First-principles data

RbGeIBr<sub>2</sub> in P2<sub>1</sub>/m, No. 11 by r2SCAN+rVV10 → formation energy -1.08 eV atom⁻¹
monoclinic URh2Tl2S6 in C2/m, no. 12 by r2SCAN → formation energy -0.90 eV atom⁻¹
Ga<sub>6</sub>Rh<sub>4</sub>Ca in P-6m2, No. 187 by r2SCAN → formation energy -0.61 eV atom⁻¹
Yb6Cu23 in Fm-3m by r2SCAN → formation energy -0.15 eV atom⁻¹
Ni<sub>7</sub>Yb<sub>2</sub> in R-3m, No. 166 by r2SCAN → formation energy -0.25 eV atom⁻¹
IrFeK<sub>2</sub>O<sub>6</sub> in Fm-3m, No. 225 by r2SCAN+U → formation energy -1.35 eV atom⁻¹
Hf2Pd2Ag2InAl in P-4m2 by r2SCAN → formation energy -0.45 eV atom⁻¹
monoclinic C2H4AgN5O5 in Cc by r2SCAN+rVV10 → formation energy -0.37 eV atom⁻¹
Ce2CoTiS5 in Cmc21 by r2SCAN → formation energy -1.84 eV atom⁻¹
IrFe<sub>4</sub>Nb in F-43m, No. 216 by r2SCAN → formation energy -0.13 eV atom⁻¹
Bi<sub>4</sub>Pd<sub>4</sub>Ba<sub>3</sub> in Immm, No. 71 by r2SCAN+rVV10 → formation energy -0.77 eV atom⁻¹
IrFrTeO<sub>6</sub> in Imma, No. 74 by r2SCAN → formation energy -1.17 eV atom⁻¹
SnSbAsSe in R3m, No. 160 by r2SCAN+rVV10 → formation energy -0.12 eV atom⁻¹
Al<sub>6</sub>Zn in Cmcm, No. 63 by r2SCAN → formation energy 0.11 eV atom⁻¹
C<sub>2</sub>H<sub>5</sub>N<sub>3</sub>O<sub>4</sub>S<sub>2</sub> in P2<sub>1</sub>2<sub>1</sub>2<sub>1</sub>, No. 19 by r2SCAN+rVV10 → formation energy -0.58 eV atom⁻¹
Cu<sub>5</sub>RuSc<sub>6</sub> in Cmmm, No. 65 by r2SCAN → formation energy -0.34 eV atom⁻¹
FeSr<sub>2</sub>O<sub>3</sub>I in P4/nmm, No. 129 by r2SCAN+U+rVV10 → formation energy -2.46 eV atom⁻¹
AlIr<sub>5</sub>Mg<sub>2</sub>B<sub>2</sub> in P4/mbm, No. 127 by r2SCAN → formation energy -0.67 eV atom⁻¹
Sn<sub>3</sub>Fe<sub>5</sub>Ca<sub>3</sub>O<sub>16</sub> in Pm, No. 6 by r2SCAN+U → formation energy -2.12 eV atom⁻¹
AlMoSbO6 in P-31c by r2SCAN → formation energy -2.13 eV atom⁻¹
Ga<sub>2</sub>Ni<sub>3</sub>Ba in C2/m, No. 12 by r2SCAN → formation energy -0.30 eV atom⁻¹
Ga<sub>2</sub>Ag<sub>3</sub>La<sub>4</sub> in P-3m1, No. 164 by r2SCAN → formation energy -0.35 eV atom⁻¹
ThPd<sub>2</sub>Ba<sub>3</sub>O<sub>9</sub> in P-3m1, No. 164 by r2SCAN → formation energy -2.27 eV atom⁻¹
Mn<sub>2</sub>BaC<sub>2</sub> in I4/mmm, No. 139 by r2SCAN → formation energy -0.06 eV atom⁻¹
ordered Sr<sub>0.5</sub>Ca<sub>0.5</sub>Mg<sub>15</sub>O<sub>16</sub> in P4/mmm, No. 123 by r2SCAN → formation energy -2.92 eV atom⁻¹
AuRhCa<sub>4</sub> in C2/c, No. 15 by r2SCAN → formation energy -0.52 eV atom⁻¹
TaCrO<sub>4</sub> in C2/m, No. 12 by r2SCAN+U → formation energy -2.86 eV atom⁻¹
CrTl<sub>3</sub>Sb<sub>2</sub>Te<sub>6</sub> in C2/m, No. 12 by r2SCAN+rVV10 → formation energy -0.29 eV atom⁻¹
Cd<sub>2</sub>Cs<sub>3</sub>Br<sub>2</sub>Cl<sub>5</sub> in I4/mmm, No. 139 by r2SCAN+rVV10 → formation energy -1.86 eV atom⁻¹
IrNpRbO<sub>6</sub> in Imma, No. 74 by r2SCAN → formation energy -2.02 eV atom⁻¹
CuRhSrBa in R3m, No. 160 by r2SCAN+rVV10 → formation energy -0.18 eV atom⁻¹
C<sub>4</sub>H<sub>12</sub>Cl<sub>4</sub>FeP in P6<sub>3</sub>mc, No. 186 by r2SCAN+rVV10 → formation energy -0.51 eV atom⁻¹